Cu2Fr2Te4V [C222, No. 21] | r2SCAN+rVV10 | theoretical full band gap of the gapped spin channel 1.35 eV
ScPtCu2 [I4/mmm] | r2SCAN | volume-normalized absorption cross section of a small nanosphere in water (400–700 nm) 9.8 μm²/μm³ | volume-normalized absorption cross section of a small nanosphere in water (700–1350 nm) 8.3 μm²/μm³
CaY3Ir [P21/m] | r2SCAN | total spin magnetization with SOC 0.47 μB per formula unit
AlHf5Sn2 [I4/mcm, No. 140] | r2SCAN | mean atomic volume 21.0 Å³/atom